CaMg2Bi2 in P-3m1, under 2 GPa by DSH → theoretical direct band gap 1.260 eV
Pb2MgSSe2 in Imm2, on the lattice of Pb2CdSSe2 by r²SCAN+SOC → theoretical direct band gap 0.900 eV